DFT results

formula & symmetry & case & method & result \\
\hline
CuAgC4N6 & Amm2 & - & DFT-r2SCAN & length of lattice vector a 31.85 Å; b 3.487 Å; lattice constant c 5.966 Å; density 3.042 g/cc; average distance from each atom to its closest neighbor 1.314 Å; shortest Ag nearest-neighbour distance 2.039 Å \\
Hf4Mn2Fe3Co3 & P-1 & - & DFT-PBEsol & length of lattice vector a 4.849 Å; b 4.874 Å; lattice constant c 8.263 Å; density 12.11 g/cc; average distance from each atom to its closest neighbor 2.527 Å \\
CrMo2SiN2 & P4mm & - & DFT-r2SCAN & length of lattice vector a 2.871 Å; lattice constant c 7.951 Å; density 7.600 g/cc; average distance from each atom to its closest neighbor 2.137 Å \\
TaNb3P4 & P21/m & at 3 GPa & DFT-PBEsol & length of lattice vector a 7.428 Å; b 4.788 Å; lattice constant c 7.723 Å; density 7.734 g/cc; average distance from each atom to its closest neighbor 2.415 Å \\